Computed values

formula, space group, case, theory, remark, result
orthorhombic CaCu2In, "Pmma, no. 51", "neutral O in an interstitial position, periodic cell with 32 atoms", DFT-r2SCAN, -, density of states N(E) averaged over approximately E_F ± 0.4 eV 0.363 states/eV per atom
trigonal ordered SnS1.5Te0.5, "P3m1, no. 156", "Bi atom occupying a Te lattice site, 1 in every 4 substituted", TM, -, density of states N(E) averaged over approximately E_F ± 0.4 eV 0.249 states/eV per atom
monoclinic InNa5S4, "P21/m, no. 11", -, DFT-PBEsol, -, calculated largest eigenvalue gap in the neighborhood of the Fermi level 1.976 eV; calculated highest occupied to lowest unoccupied eigenvalue gap 1.976 eV
CdSnZn2Te4, I-4, "Sb substituting for Cd, 1 in 4", PBE0, doubtful, total spin moment per cell 1 μ_B; maximum atom-resolved spin moment 0.411 μ_B
orthorhombic InNi5Sn2, "Cmmm, no. 65", -, DFT-PBEsol, -, density of states N(E) averaged over approximately E_F ± 0.4 eV 0.609 states/eV per atom; alloy formation enthalpy from the Cmmm parent compounds Ni5In3 and Ni5Sn3 -4.250 meV per atom
tetragonal Mo2RuTi2, "I4/mmm, no. 139", -, DFT-PBEsol, -, "C33 397.8 GPa; C44 91.23 GPa; Poisson's ratio from the Hill-averaged bulk and shear moduli 0.286; longitudinal sound speed in the polycrystalline material 6.516 km s⁻¹; speed of sound (shear waves, polycrystal) 3.566 km s⁻¹; Debye temperature derived from elastic moduli 481.8 K"
tetragonal CoNi2Pt, "P4mm, no. 99", "(110) facet, 7.4 Å thick", DFT-r2SCAN, doubtful: it includes the strain energy of another functional's geometry, surface energy γ 2.20 J/m2
Cu2HgSiS2Se2, Fmm2, "(110) surface, 8.3 Å film", DFT-HSE06, -, electron affinity 5.53 eV